DFT results

[DFT-r2SCAN] Ti3MnB4 (Pmmm): volume = 9.7 Å³ per atom